## In2Al2N3As (Cm, no. 8)
PBEsol results
smallest first-neighbour distance of aluminum: 1.874 Å
first-shell Al bond distance (max.): 2.035 Å

## eta2-AlCu
r2SCAN results
smallest first-neighbour distance of aluminum: 2.380 Å
first-shell Al bond distance (max.): 3.051 Å